DFT results

| Crystal | Space group | Case | Theory | Remark | Result |
|---|---|---|---|---|---|
| monoclinic hafnium oxide | P2₁/c | W in an interstitial position, total magnetization (μB): 1 for q = -3, 0 for q = -4 | DFT (r2SCAN) | one charge is never the lowest (negative U); one charge would lose its carrier to a band; such energies were too low in their lab check | vertical photoionization energy (electron release from charge -4) 0.79 eV |
| bixbyite indium oxide | - | vacancy–Mg complex (Va_In–Mg_In), at In sites with 6 O neighbors (average 2.18 Å) and 6 O neighbors (average 2.19 Å), spin moment 0 μB in the -2 charge state and 1 μB in the -3 charge state, with the -2 charge state in a metastable structure | DFT (r2SCAN) | one charge is never the lowest (negative U); a lower electronic state was found; the pair isn't bound at some charges; such energies were too low in their lab check | vertical photoionization energy (electron release from charge -3) 1.52 eV |
| HfZrO4 | Pc | Ta on Hf's site, net spin 0 μB at charge -3 and 1 μB at charge -4 | DD-r²SCAN | such values missed their lab check | vertical photoionization energy (electron release from charge -4) 1.74 eV |
| alpha-quartz GeO2 | P3121 | vacancy of Ge, net spin 0 μB at charge 0 and 1 μB at charge -1, in a metastable form at charge -1 | HISS | one charge is never the lowest (negative U); such values missed their lab check | vertical photoionization energy (electron release from charge -1) 2.97 eV; vertical emission energy if radiative (hole capture at charge -1) 3.94 eV |
| corundum (alumina) | - | Ge incorporated on the Al sublattice, total magnetization (μB): 0 for q = -1, 1 for q = -2 | DD-r²SCAN | one charge is never the lowest (negative U); such values missed their lab check | vertical photoionization energy (electron release from charge -2) 3.25 eV; vertical emission energy if radiative (hole capture at charge -2) 6.90 eV |
| hexagonal lanthanum oxide | P3̄m1 | vanadium incorporated on the La sublattice, total spin moment of 3 μB in the -1 charge state and 4 μB in the -2 charge state, with a metastable structure in the -1 charge state | hybrid DFT (HSE06) | it has rearranged away from the named sites; such energies were too low in their lab check | vertical photoionization energy (electron release from charge -2) 1.76 eV |